amorphous In-Ga-Zn oxide (In:Ga:Zn = 1:4:1), O atom (of a hydroxyl; neighbours Ga at 1.87 Å (which has 4 O), In at 2.24 Å (6 O), Zn at 2.49 Å (4 O); H at 0.973 Å; 0.97 Å from the defect) at interstitial H (charge +1; as a hydroxyl; nearest metals Ga at 2.3 Å, Ga at 2.6 Å, In at 2.7 Å, Zn at 3.0 Å and Ga at 3.2 Å)
functional: HSE06 ΔSCF on r2SCAN geometries
remark: a learned potential made the glass; without the cell's charged background, about 0.2 eV higher per unit of positive charge
O 1s binding energy relative to the average for oxygen in the defect-free film: 2.21 eV

amorphous Ga-Zn oxide (Ga:Zn = 2:1), O atom (of a hydroxyl; neighbours Ga at 1.93 Å (which has 4 O), Ga at 2.15 Å (6 O); H at 0.966 Å; 0.97 Å from the defect) at interstitial H (charge -1; as a hydroxyl; nearest metals Ga at 2.5 Å, Ga at 2.7 Å, Ga at 3.1 Å, Ga at 3.3 Å and Ga at 3.3 Å)
functional: LAK ΔSCF on r2SCAN geometries
remark: a learned potential made the glass; metals trap two of the electrons; includes a lasting rearrangement of the glass; without the cell's charged background, about 0.2 eV higher per unit of positive charge
O 1s binding energy relative to the average for oxygen in the defect-free film: 1.04 eV

bare hexagonal La2O3(0001), O atom (in C5H7O2; bonded to C, and to 3 La of the surface) of reacted acetylacetone (enol) (split into C5H7O2 (on La) and H (on O)), coverage 0.83 per nm²
functional: PBEsol ΔSCF on r2SCAN+rVV10 geometries
remark: not checked against measurements; other products may be lower; a little less sure, as it converged slowly
O 1s binding energy minus that of O bonded to C in gaseous acetylacetone: -1.13 eV

(101) face of alpha-cristobalite SiO₂ carrying 4.9 hydroxyls per square nanometre as single silanols, O atom (in a molecule with no bond to the surface; bonded to C; one of 6 alike) of intact adsorbed dicobalt hexacarbonyl tert-butylacetylene, adsorbed at an areal density of 0.61/nm²
functional: HSE06 ΔSCF on r2SCAN+rVV10 geometries
remark: not checked against measurements
core-level O 1s binding-energy shift (relative to O bonded to C in gaseous CCTBA): -0.39 eV

amorphous Al₂O₃ film on amorphous InGaZnO₄, O atom (bonded to 3 Al at 1.77 to 2.00 Å; 2.2 Å from the defect's centre; 5.4 Å into the amorphous Al2O3 from the other interface) at an O vacancy (charge +2; 5.1 Å into the amorphous Al2O3 from the interface) in a stack
functional: r2SCAN ΔSCF on HSE06 geometries
remark: atoms' shifts narrowly missed their lab check; one small model of the interface; includes a wider rearrangement of the stack
O 1s binding energy shift relative to the average inside the defect-free amorphous Al₂O₃: 1.11 eV

amorphous InGaZnO_x (In/Ga/Zn molar ratio 2/3/1), O atom (neighbours Ga at 2.02 Å (which has 5 O), In at 2.11 Å (4 O), In at 2.14 Å (5 O); 2.54 Å from the defect) at an O vacancy (charge 0; the missing O was bonded to 2 In and 2 Ga; nearest metals Ga at 1.6 Å, In at 2.0 Å, In at 2.2 Å, Ga at 2.2 Å and Zn at 3.5 Å)
functional: LAK ΔSCF on r2SCAN geometries
remark: not checked against measurements; a learned potential made the glass
O 1s binding energy relative to the average for oxygen in the defect-free film: -0.26 eV

amorphous In-Ga-Zn oxide (In:Ga:Zn = 1:2:1), O atom (neighbours Zn at 1.99 Å (which has 4 O), Zn at 2.02 Å (5 O), In at 2.09 Å (5 O), In at 2.11 Å (6 O); 2.61 Å from the defect) at an O vacancy holding one H (charge +1; as H on metal; the missing O was bonded to 1 In and 2 Ga; nearest metals Ga at 1.6 Å, Ga at 2.8 Å, In at 2.8 Å, In at 2.9 Å and Zn at 3.2 Å)
functional: LAK ΔSCF on r2SCAN geometries
remark: not checked against measurements; a learned potential made the glass; without the cell's charged background, about 0.2 eV higher per unit of positive charge
O 1s binding energy relative to the average for oxygen in the defect-free film: -0.44 eV

amorphous oxide of In and Ga in the atomic ratio 2:1, O atom (neighbours Ga at 1.92 Å (which has 4 O), Ga at 2.02 Å (4 O), In at 2.32 Å (6 O), In at 2.41 Å (7 O); 2.63 Å from the defect) at an O vacancy with one H 4.4 Å away (charge +1; as H on metal; the missing O was bonded to 1 In and 2 Ga; the metals nearest to the vacant site are Ga at 2.1 Å, Ga at 2.5 Å, In at 2.7 Å, In at 3.1 Å and Ga at 3.2 Å)
functional: LAK ΔSCF on r2SCAN geometries
remark: not checked against measurements; a learned potential made the glass; without the cell's charged background, about 0.2 eV higher per unit of positive charge
O 1s binding energy relative to the average for oxygen in the defect-free film: 0.16 eV

amorphous oxide of In and Zn in the atomic ratio 2:1, random atom, no defects introduced
functional: HSE06 ΔSCF on r2SCAN geometries
remark: not checked against measurements; a learned potential made the glass
mean shift in O 1s core-electron binding energy (ΔCEBE) across the 10 sites whose first coordination shell is 3 In, measured from the O average in the defect-free film: -0.13 eV
chemical shift of the O 1s binding energy with respect to its average in the defect-free film, averaged over the 26 O atoms bound to 3 In and 1 Zn: 0.01 eV
mean shift in O 1s core-electron binding energy (ΔCEBE) across the 9 sites whose first coordination shell is 4 In, measured from the O average in the defect-free film: 0.19 eV
chemical shift of the O 1s binding energy with respect to its average in the defect-free film, averaged over the 4 O atoms bound to 1 In and 3 Zn: 0.06 eV
mean Zn 2p core-level binding-energy shift over 16 sites (relative to the Zn mean in the defect-free film): -0.05 eV
lowest Zn 2p core-level shift among 16 sites, relative to the mean Zn 2p binding energy of the defect-free film: -0.56 eV

Al₂O₃ on gallium-terminated (001) GaAs, O atom (bonded to 1 Al at 1.78 Å and 2 Ga at 1.85 to 2.26 Å; 2.3 Å from the defect's centre; 0.2 Å into the amorphous Al2O3 from the interface) at a Ga dangling bond (backed by two As and one O) (charge -1; 0.2 Å into the GaAs from the interface) in a stack
functional: r2SCAN ΔSCF on HSE06 geometries
remark: atoms' shifts narrowly missed their lab check; one small model of the interface; includes a wider rearrangement of the stack
O 1s BE shift vs. the same atom without the defect: -0.92 eV

amorphous HfO₂ film on amorphous InGaZn₄O₇, O atom (bonded to 1 Ga at 1.83 Å and 2 Hf at 2.16 to 2.25 Å; 3.1 Å from the defect's centre; 0.8 Å into the amorphous HfO2 from the interface) at In on Hf's site (charge -1; 0.6 Å into the amorphous HfO2 from the interface) in a stack
functional: PBEsol ΔSCF on HSE06 geometries
remark: atoms' shifts narrowly missed their lab check; one small model of the interface
O 1s BE shift vs. the same atom without the defect: -0.10 eV
initial-state term of ΔEB(O 1s) relative to the same atom in the defect-free model: -0.15 eV
O 1s chemical shift due to final-state effects, relative to the same atom in the defect-free system: 0.05 eV

amorphous HfO₂ film with W(110) top and bottom electrodes and 6.2 × 10¹⁴ cm⁻² of extra oxygen, O atom (bonded to 2 W at 2.14 to 2.15 Å and 2 Hf at 2.26 to 2.40 Å; 3.1 Å from the defect's centre; 1.5 Å into the amorphous HfO2 from the electrode's outer plane) at N on O's site (1.3 Å outside the electrode's outer plane) in a stack
functional: LAK ΔSCF on r2SCAN geometries
remark: atoms' shifts narrowly missed their lab check; one small model of the interface; the stack has a lower, rebuilt form
O 1s BE shift vs. the same atom without the defect: 0.17 eV